{"compound": "HgI6K2Zr", "space_group": "R3", "method": "r2SCAN+rVV10", "number of 3p electrons per potassium atom in filled states": 6.0, "K 3p-band center vs. VBM (occupied states) [eV]": -13.95, "number of 5d electrons per mercury atom in filled states": 10, "Hg 5d-band center vs. VBM (occupied states) [eV]": -4.95, "number of 4d electrons per zirconium atom in filled states": 2.6, "number of 5p electrons per iodine atom in filled states": 5.4}
{"compound": "Li4Sc3PuS8", "space_group": "R-3m", "method": "r²SCAN", "number of 3d electrons per scandium atom in filled states": 1.6, "number of 6d electrons per plutonium atom in filled states": 2.3, "number of 5f electrons per plutonium atom in filled states": 5.3, "Pu 5f-band center vs. VBM (occupied states) [eV]": -0.66, "number of 3p electrons per sulfur atom in filled states": 4.9, "S 3p-band center vs. VBM (occupied states) [eV]": -3.28}
{"compound": "NP3V5", "space_group": "P63/mcm", "method": "r²SCAN", "number of 3d electrons per vanadium atom in filled states": 4.0, "barycentre of the filled part of the V 3d band referenced to the Fermi energy [eV]": -2.66, "number of 3p electrons per phosphorus atom in filled states": 3.6, "barycentre of the filled part of the P 3p band referenced to the Fermi energy [eV]": -5.35, "number of 2p electrons per nitrogen atom in filled states": 4.0, "barycentre of the filled part of the N 2p band referenced to the Fermi energy [eV]": -6.17}
{"compound": "Bi2Cu2O4SrTe2", "space_group": "I4/mmm", "method": "r2SCAN+rVV10", "number of 2p electrons per oxygen atom in filled states": 5.0, "barycentre of the filled part of the O 2p band referenced to the Fermi energy [eV]": -1.98, "number of 5s electrons per tellurium atom in filled states": 1.9, "barycentre of the filled part of the Te 5s band referenced to the Fermi energy [eV]": -11.28, "number of 5p electrons per tellurium atom in filled states": 4.5, "barycentre of the filled part of the Te 5p band referenced to the Fermi energy [eV]": -2.82}
{"compound": "CoMgO5P", "space_group": "P-1", "method": "r2SCAN+U", "number of 3d electrons per cobalt atom in filled states": 6.8, "Co 3d-band center vs. VBM (occupied states) [eV]": -4.75, "number of 3p electrons per phosphorus atom in filled states": 1.0, "P 3p-band center vs. VBM (occupied states) [eV]": -5.77, "number of 2p electrons per oxygen atom in filled states": 5.1, "O 2p-band center vs. VBM (occupied states) [eV]": -3.43}
{"compound": "ordered BaAg2In0.5Ga1.5", "space_group": "P-4m2", "method": "r²SCAN", "number of 5p electrons per indium atom in filled states": 2.4, "barycentre of the filled part of the In 5p band referenced to the Fermi energy [eV]": -2.33, "number of 4s electrons per gallium atom in filled states": 1.5, "barycentre of the filled part of the Ga 4s band referenced to the Fermi energy [eV]": -6.03, "number of 4p electrons per gallium atom in filled states": 2.6, "barycentre of the filled part of the Ga 4p band referenced to the Fermi energy [eV]": -2.15}
{"compound": "MgO4S", "space_group": "I-4", "method": "r²SCAN", "number of 3p electrons per sulfur atom in filled states": 1.2, "S 3p-band center vs. VBM (occupied states) [eV]": -5.82, "number of 2p electrons per oxygen atom in filled states": 5.0, "O 2p-band center vs. VBM (occupied states) [eV]": -2.46}
{"compound": "ordered Sr0.25Ca0.75Se", "space_group": "P4/mmm", "method": "r2SCAN+rVV10", "number of 4p electrons per selenium atom in filled states": 5.4, "Se 4p-band center vs. VBM (occupied states) [eV]": -1.45}